Calculated properties

vdW-DF predicts that MnFe3PtPd in Pmm2, #25 has an electronic density of states near the Fermi level (within about 0.2 eV) of 0.782 states/eV per atom, a spin polarization near the Fermi level of -51.03 % and a highest spin moment of any atom of 3.408 Bohr magnetons.

r2SCAN+rVV10 gives the (001) surface of CsLiPbSe2 in C2/m (9.8 Å film) a conduction band minimum below the vacuum level of 2.11 eV.

SevenNet-0 (machine-learned potential) predicts that the (110) face of Ba2EuReO6 in Fm-3m, #225 (6.0 Å thick) (remark: not the ground state) has a surface energy σ of 0.63 J/m2.

GGA-PBEsol predicts that the (100) face of BeZn4Se3Te2 in Imm2, #44 (4.0 Å thick) has a VBM depth below vacuum of 5.34 eV.

r²SCAN gives Co6Mg3AlSi2 in Immm, #71 a ΔHf of -0.19 eV per atom.

HSE gives a neutral Ti_Nb center (next to 8 Nb) in TiTa2Nb5 in I4/mmm, #139 (pure-element reservoirs, 32-atom supercell) (remark: doubtful: it includes the strain energy of another functional's geometry) an energy of formation of 0.36 eV.

HSE predicts that a neutral V_O center in Rb2AsOF5 in I4mm, #107 (pure-element reservoirs, 36-atom supercell) (remark: doubtful: it includes the strain energy of another functional's geometry) has an energy of formation of 1.69 eV.

r²SCAN predicts that Ag3ZnIn8 in Pm-3m has a ΔHf of -0.05 eV per atom.

optB86b-vdW predicts that a neutral P_Al center (site 3 of 6) in Al3PAs2 in Pm, #6 (pure-element reservoirs, 48-atom supercell) (remark: doubtful: it includes the strain energy of another functional's geometry) has an energy of formation of 2.84 eV.

LDA predicts that TiPdZn2 in F-43m, #216 (remark: doubtful: it includes the strain energy of another functional's geometry) has a ΔHf of -0.42 eV per atom.

HSE predicts that the (10-10) face of FeB4 in P63/mmc, #194 (4.9 Å thick) has a total magnetic moment per atom of 0.52 Bohr magnetons per atom.

r2SCAN+rVV10 gives the (0001) face of Ni2AgSn4 in R-3m, #166 (8.8 Å thick) a surface energy σ of 1.09 J/m2.

GGA-PBEsol gives a neutral V_Ga center (site 1 of 5) in Y2PdGa7 in P4mm, #99 (periodic cell with 30 atoms) an electronic density of states near the Fermi level (within about 0.4 eV) of 0.339 states/eV per atom.

PET-OMat-S+D3(BJ) (machine-learned potential) predicts that a Zn_Te center in hexagonal GaTe in P63/mmc, #194 (substituted fraction x = 1/16) has a ΔE_sub of 2.30 eV.

GGA-PBEsol gives an Ag_In center in La2Fe2In in P4/mbm, #127 (substituted fraction x = 1/6) an electronic density of states near the Fermi level (within about 0.4 eV) of 1.015 states/eV per atom, a spin polarization near the Fermi level of -29.13 %, a net spin magnetization integrated over the cell of 18.82 Bohr magnetons and a highest spin moment of any atom of 1.844 Bohr magnetons.

MS1 predicts that 6R-TaSe2 has an electronic density of states near the Fermi level (within about 0.4 eV) of 0.531 states/eV per atom.

r²SCAN predicts that a neutral V_Ni center in ZrNi4Ga in F-43m, #216 (periodic cell with 24 atoms) has a mean outward displacement of first-shell atoms from the defect site of -0.098 angstrom and a displacement d_max of the most displaced host atom of 0.170 angstrom.

r²SCAN gives a Zn_Al center (site 1 of 3) in GaAl3N2As2 in Pm, #6 (substituted fraction x = 1/12) (remark: doubtful) an electronic density of states near the Fermi level (within about 0.4 eV) of 0.112 states/eV per atom.

HSE predicts that the (100) surface of V3Ru4Ni in I4/mmm (6.3 Å film) has a calculated bandgap of 0.00 eV.

GGA-PBEsol predicts that the (110) face of TiIrPdCu in F-43m, #216 (10.7 Å thick) has a calculated bandgap of 0.00 eV.

HSE gives Ge4Se7O in P1 a ΔHf of -0.40 eV per atom.

r2SCAN+SOC gives the (010) face of Sn6AsTe3S2 in C2/m, #12 (19.1 Å thick) (remark: doubtful: it includes the strain energy of another functional's geometry) a surface energy σ of 0.18 J/m2.

HSE predicts that the (11-20) surface of Ir2RhCo3 in P3m1 (5.3 Å film) has a calculated bandgap of 0.00 eV.

r²SCAN predicts that a neutral V_Ga center (9-fold site) in CaNiGa6 in P4/mmm, #123 (periodic cell with 32 atoms) has a mean outward displacement of first-shell atoms from the defect site of -0.095 angstrom and a displacement d_max of the most displaced host atom of 0.347 angstrom.

r²SCAN gives a neutral V_Cd center (site 2 of 3) in MgCd3Se4 in P3m1, #156 (periodic cell with 32 atoms) (remark: doubtful: the moment doesn't fit the electron count, so bands are partly filled on this k-mesh) a net spin magnetization integrated over the cell of 1.557 Bohr magnetons and a highest spin moment of any atom of 0.348 Bohr magnetons.

GGA-PBEsol gives the (001) face of VPd2NiGe2 in P-4m2, #115 (6.6 Å thick) a calculated bandgap of 0.00 eV.

MACE-MPA-0 (machine-learned potential) predicts that the (001) face of W2Cr in Cmcm, #63 (8.7 Å thick) has a surface energy σ of 3.03 J/m2.

r²SCAN gives a neutral As vacancy in Hf6PdAs2 in P31m (27-atom cell) a mean outward displacement of first-shell atoms from the defect site of 0.031 angstrom and a displacement d_max of the most displaced host atom of 0.094 angstrom.

HISS+SOC gives ScPdAuZn in F-43m, #216 an electronic density of states near the Fermi level (within about 0.2 eV) of 0.351 states/eV per atom and an average Fermi velocity of 8.816 10⁵ m/s.

HSE gives an Ir_Rh center in Li3RhH4 in Cmcm, #63 (substituted fraction x = 1/8) a calculated largest spacing between adjacent energy levels near the Fermi level of 0.937 eV and a calculated ε(lowest unoccupied) − ε(highest occupied) of 0.937 eV.

r²SCAN gives TiNiGe in P4/nmm, #129 an electronic density of states near the Fermi level (within about 0.4 eV) of 0.536 states/eV per atom.

vdW-DF-cx predicts that a Ga_Au center in Ba2AuZn3 in Fmmm, #69 (substituted fraction x = 1/4) has an electronic density of states near the Fermi level (within about 0.4 eV) of 0.637 states/eV per atom.